| Crystal | Case | Method | Result |
|---|---|---|---|
| intermediate in the gas-phase ligand-exchange reaction WH3Cl2 + AlH3 → WH4Cl + AlH2Cl | spin doublet, holding both the reactant bond and the product bond | ωB97X-D3(BJ) | W-Cl distance (bond that the reaction breaks) 2.67 Å; W-Cl Mayer bond order (bond that the reaction breaks) 0.31; Al-H distance (bond that the reaction breaks) 1.74 Å; Al-H Mayer bond order (bond that the reaction breaks) 0.47; W-H distance (bond that the reaction forms) 1.86 Å; W-H Mayer bond order (bond that the reaction forms) 0.49 |
| Ag on N's site in free-standing monolayer h-BN | - | rev-vdW-DF2 | most stable charge with Fermi level in mid gap 0.00 e |